transition-state theory on HSE06-D3(BJ)//r²SCAN+rVV10 run on Si(001)-(2×1) with SB steps having rebonded edges and Cl passivation away from the reaction site, reaction H* + H* → H2(g) (recombinative desorption) at two neighbouring rebonded atoms at a step's foot (Ge-H and Ge-H), 4.73 nm² surface cell (remark: r2SCAN+rVV10 missed its lab check on barriers; a state with two lone dangling bonds may have a lower, spin-polarized form) finished: log10 of the rate constant of crossing the barrier in s⁻¹ (400 °C) = 1.9, log10 of the rate constant of crossing the barrier in s⁻¹ (600 °C) = 4.7, log10 of the rate constant of crossing the barrier in s⁻¹ (800 °C) = 6.6, log10 of the rate constant of crossing the barrier in s⁻¹ (1000 °C) = 7.8
transition-state theory on HSE06-D3(BJ)//r²SCAN+rVV10 with a CCSD(T) cluster correction run on amorphous SiO2 with 4.1 OH per nm², reaction O-H* + GaMe3 → O-GaMe2* + CH4 (first ligand exchange), 1.45 nm² cell (remark: r2SCAN+rVV10 missed its lab check on barriers; one patch of a glass that a learned potential made) finished: log10 of the rate constant of crossing the barrier in s⁻¹ (from the adsorbed state, 300 °C) = 9.0, log10 of the rate constant of crossing the barrier in s⁻¹ (from the adsorbed state, 400 °C) = 9.6
transition-state theory on rev-vdW-DF2//r²SCAN+rVV10 run on otherwise Br-terminated Si(001)-(2×1), reaction GeH4(g) → GeH3* + H* (dissociative adsorption) at the two atoms of one dimer (bare Si and bare Si), 2.36 nm² surface cell (remark: r2SCAN+rVV10 missed its lab check on barriers) finished: log10 of the rate constant of crossing the barrier in s⁻¹ (from the adsorbed state, 800 °C) = 11.3, log10 of the rate constant of crossing the barrier in s⁻¹ (from the adsorbed state, 1000 °C) = 11.5